compound & case & functional & remark & result \\
\hline
Ge(110):H & neutral Te atom on Ge's site, surface supercell of 1.36 nm² & rev-vdW-DF2//r²SCAN+rVV10 & r2SCAN+rVV10 missed its lab check & segregation energy from the 6th layer to the outermost layer, negative when segregation is favoured -1.14 eV; segregation energy from the sixth atomic layer to the third atomic layer, negative if favourable -0.03 eV; ΔE_seg (L6 → L4), <0 favourable -0.04 eV; energy of segregation from the sixth to the first atomic layer, with the H on the top-layer site released as ½ H2 gas (negative if favourable) -1.53 eV \\
bare InP(110) surface & neutral Se atom on P's site, surface supercell of 1.47 nm² & r²SCAN+rVV10 & this method missed its lab check & segregation energy from the 6th layer to the outermost layer, negative when segregation is favoured -1.12 eV; segregation energy from the 6th to the 2nd atomic layer, negative if favorable -0.53 eV; segregation energy from the sixth atomic layer to the third atomic layer, negative if favourable -0.37 eV; ΔE_seg (L6 → L4), <0 favourable -0.24 eV \\